## LaAgSiS4 (Ama2)
r2SCAN+rVV10 results
magnetic moment: 0.0 μ_B/atom

## CeNF (R-3m)
r2SCAN+rVV10 results
magnetic moment: 0.0 μ_B/atom

## CsSb3Te2 (Cm)
r2SCAN+rVV10 results
magnetic moment: 0.0 μ_B/atom

## Tb3Fe2N5 (Immm)
DFT-r2SCAN results
remark: 4f moments left out
magnetic moment: 0.0 μ_B/atom

## SbAs4 (R-3m)
rev-vdW-DF2 results
magnetic moment: 0.0 μ_B/atom

## Li3Ca4IrN4 (Cmmm)
DFT-PBEsol results
magnetic moment: 0.0 μ_B/atom

## PbIBr (Pnma)
rev-vdW-DF2 results
magnetic moment: 0.0 μ_B/atom

## Nb2Si (I4/mcm)
DFT-PBE results
magnetic moment: 0.0 μ_B/atom

## Lu2Pd2Pb (P4/mbm)
DFT-r2SCAN results
magnetic moment: 0.0 μ_B/atom

## V2MoO8 (Pmn21)
DFT-r2SCAN results
magnetic moment: 0.0 μ_B/atom

## CsSbTe (P21/m)
r2SCAN+rVV10 results
magnetic moment: 0.0 μ_B/atom

## LaPtN (P4/mmm)
DFT-r2SCAN results
magnetic moment: 0.0 μ_B/atom

## Na2Te5 (P-1)
r2SCAN+rVV10 results
magnetic moment: 0.0 μ_B/atom

## Ba4BiNTe (I4mm)
r2SCAN+rVV10 results
magnetic moment: 0.0 μ_B/atom

## rock-salt strontium telluride
r2SCAN+rVV10 results
magnetic moment: 0.0 μ_B/atom

## Cs2TlSbI6 (I4/m)
r2SCAN+rVV10 results
magnetic moment: 0.0 μ_B/atom

## SrAs (P-6m2)
DFT-PBEsol results
magnetic moment: 0.0 μ_B/atom

## CaThF6 (I213)
DFT-r2SCAN results
magnetic moment: 0.0 μ_B/atom

## Hf2SnN MAX phase (P63/mmc)
DFT-PBE results
magnetic moment: 0.0 μ_B/atom

## HoZnBiO (P4/nmm)
DFT-r2SCAN results
remark: 4f moments left out
magnetic moment: 0.0 μ_B/atom

## In2NbS2 (R3m)
DFT (LDA) results
magnetic moment: 0.0 μ_B/atom

## KZnScTe3 (Cmcm)
DFT-r2SCAN results
magnetic moment: 0.0 μ_B/atom

## RbHg(CO3)F (P-6m2)
DFT-r2SCAN results
magnetic moment: 0.0 μ_B/atom

## ordered Hf0.5Zr0.5H (Pmmm)
DFT-r2SCAN results
magnetic moment: 0.0 μ_B/atom